DFT results

PbBa3Cl8 (I4/mmm) | r2SCAN shifted to the HSE06 gap + spin-orbit coupling | E_onset (direct absorption, α = 1/μm) 4.88 eV | computed onset energy in excess of the band gap E_g 0.24 eV | E_onset (direct absorption, α = 10/μm) 4.88 eV | α at 589 nm (direct transitions only) 0.00 per μm | maximum theoretical PV efficiency for a 0.5-micrometer-thick absorber (direct absorption only) 0.0 %
silicon pyrophosphate (SiP2O7) (P-1) | r2SCAN shifted to the HSE06 gap | E_onset (direct absorption, α = 1/μm) 9.20 eV | computed onset energy in excess of the band gap E_g 1.18 eV | E_onset (direct absorption, α = 10/μm) 9.67 eV | α at 589 nm (direct transitions only) 0.00 per μm | maximum theoretical PV efficiency for a 0.5-micrometer-thick absorber (direct absorption only) 0.0 %
BaHo2PdO5 (P4/mbm) | r2SCAN shifted to the HSE06 gap (remark: 4f levels left out) | E_onset (direct absorption, α = 1/μm) 4.05 eV | computed onset energy in excess of the band gap E_g 0.20 eV | E_onset (direct absorption, α = 10/μm) 4.33 eV | α at 589 nm (direct transitions only) 0.00 per μm | maximum theoretical PV efficiency for a 0.5-micrometer-thick absorber (direct absorption only) 0.0 %
Na2FrF3 (I4/mmm) | r2SCAN shifted to the HSE06 gap | E_onset (direct absorption, α = 1/μm) 7.53 eV | computed onset energy in excess of the band gap E_g 0.22 eV | E_onset (direct absorption, α = 10/μm) 8.35 eV | α at 589 nm (direct transitions only) 0.00 per μm | maximum theoretical PV efficiency for a 0.5-micrometer-thick absorber (direct absorption only) 0.0 %